Simulation summary

Ag$_2$TlGaO$_4$ [P$\bar{3}$m1, No. 164] | MS-B86bl | cell volume per atom: 14.3 Å3/atom
BiAlO$_3$ [P4mm, No. 99] | r2SCAN+SOC | cell volume per atom: 11.7 Å3/atom